r2SCAN+rVV10 run on O-precovered Ru(0001) (0.25 ML, hcp hollows, 2×2 overlayer), reaction Pt(MeCp)Me3 → Pt(MeCp)Me2* + Me* (dissociative adsorption), in-plane supercell area 1.01 nm² (remark: this method missed its lab check on barriers; a higher saddle may lie on the way) finished: activation barrier (from the adsorbed state) = 0.54 eV, transition-state energy (relative to the separated reactants) = -0.75 eV, reverse barrier = 0.51 eV, overall barrier (largest rise from any state to a later one) = 0.54 eV